First-principles data

With r2SCAN meta-GGA, we obtain for a neutral Ti vacancy (next to 10 Al and 2 Ti) in Ti2PtAl3 (space group Imma) (24-atom cell) a mean outward relaxation of the nearest neighbours around the defect of -0.010 Å and a largest host-atom relaxation distance of 0.050 Å. Calculations on the point defect P_Si (site 4 of 4) in TiSi4C5 (space group Cm) (1 in 12) with HSEsol (remark: doubtful) yield a total magnetic moment per cell of 0.250 μB and a highest spin moment of any atom of 0.059 μB. With DFT (PBEsol), we obtain for the point defect V_O⁰ in AcCuTeO6 (space group P312) (27-atom cell) (remark: doubtful: two programs disagree under PBEsol) a total magnetic moment per cell of 4 μB and a highest spin moment of any atom of 0.917 μB. With DFT (PBEsol), we obtain for VRuRhZn (space group F-43m) a formation energy of -0.36 eV per atom. Calculations on a (010) slab of RuPtO4 (space group P21/c) (4.5 Å film) with DFT-LDA yield a density of states within about 0.2 eV of the Fermi energy of 0.822 states/eV per atom. Calculations on IrRh3 (space group Pmmm) with WC yield a computed energy band gap of 0.00 eV. With r2SCAN+D3(BJ)-ATM, we obtain for the point defect As_Cu in Cu2HgSnS4 (space group I-42m) (1 in 8) an energy of substitution of 2.62 eV. Calculations on the point defect Cu_Zn⁰ in Cu3Zn (space group C2/m) (32-atom cell, Zn-rich) with r2SCAN meta-GGA yield a formation energy of 0.42 eV. Calculations on a 2D form of Bi2Sb4Se3Te6 (space group Cm) (1 layer) with r2SCAN+D3(BJ)-ATM (remark: doubtful) yield a conduction band minimum below the vacuum level of 4.35 eV. Calculations on the point defect Zn_Ga (next to 6 Ga, 6 Pd and 1 Pt) in PtPd3Ga4 (space group R3) (1 in 16) with r2SCAN meta-GGA yield an energy of substitution of 0.35 eV. Calculations on Li3AgCd2Ge2Se6Te2 (space group P1) with DFT (PBEsol) yield a conduction-band effective mass of 0.12 m_e. With r2SCAN+SOC, we obtain for a (100) slab of NbCu2 (space group I4/mmm) (4.1 Å film) a specific surface energy of 2.22 J/m². Calculations on a (010) slab of Ag5Cu (space group Amm2) (7.0 Å film) with DFT (PBEsol) yield a density of states within about 0.2 eV of the Fermi energy of 0.315 states/eV per atom. Calculations on Rh7In3 (space group C2/m) with DFT (PBEsol) yield a lowest Γ-point phonon frequency excluding acoustic modes (imaginary reported as negative) of 71.13 cm^-1. Calculations on a (010) slab of Ba2PtAuAl4 (space group Amm2) (10.7 Å film) with r2SCAN+SOC yield a computed energy band gap of 0.00 eV. Calculations on the point defect Sb_Si (site 5 of 5) in Sn3Si5C6Ge2 (space group P1) (1 in 10) with SOGGA (remark: doubtful: the cells may differ in a second way, such as a distortion that only some of them made, so their differences needn't come from the stated change) yield a density of states within about 0.4 eV of the Fermi energy of 0.149 states/eV per atom. With r2SCAN meta-GGA, we obtain for CdAt2 (space group Fdd2) a volume per atom of 46.5 A^3/atom. With DFT (PBEsol), we obtain for NiCu2Zn3 (space group P-3m1) a lowest Γ-point phonon frequency excluding acoustic modes (imaginary reported as negative) of 62.02 cm^-1. With BLYP, we obtain for the point defect B_i⁰ in Mg8In (space group I4/mmm) (27-atom cell, Mg-rich) (remark: doubtful: it includes the strain energy of another functional's geometry) a formation energy of 0.70 eV. Calculations on CaN6 (space group Fddd) with DFT (PBEsol) yield an incompressibility of 50 GPa. In experiments on it, the bulk modulus is 31 GPa. Calculations on the point defect Ni_Pt in Mg2PtPd (space group Cmmm) (1 in 8) with HSE06 hybrid DFT yield a density of states within about 0.4 eV of the Fermi energy of 0.205 states/eV per atom. With HSE06+D3, we obtain for WMoSSe3 (space group P2/m) a volume per atom of 19.6 A^3/atom. Calculations on the point defect Ti_Zr (next to 1 B and 5 N) in Zr5BN4 (space group I4/m) (1 in 15) with r2SCAN meta-GGA yield an energy of substitution of 0.50 eV. With r2SCAN meta-GGA, we obtain for a neutral Cd vacancy (site 4 of 4) in Cd4SnS3Te2 (space group Cm) (30-atom cell) a mean outward relaxation of the nearest neighbours around the defect of 0.130 Å and a largest host-atom relaxation distance of 0.310 Å.